Computed values

Na$_5$NpO$_6$ [C2/m], Mg-on-Na substitution (MgNa) (site 3 of 3), 1 in every 15 substituted
functional: PBEsol
M$_{tot}$ per cell: 1 μB
highest spin magnetic moment among all atomic sites: 0.336 μB

In$_5$AlP$_4$As$_2$ [Pm]
functional: vdW-DF-cx
calculated largest eigenvalue gap in the neighborhood of the Fermi level: 0.583 eV
calculated occupied-unoccupied gap: 0.583 eV

Ag$_4$Si [P-42$_1$c]
functional: SCC-DFTB (tight binding)
volume: 19.2 Å³/atom

YMn2Ge2 [I4/mmm], V_Y⁰, 25-site supercell
functional: PBEsol+DMFT
long-time d-shell moment in the paramagnet (maximum over sites): 3.245 μB
maximum instantaneous local moment of a d shell: 3.469 μB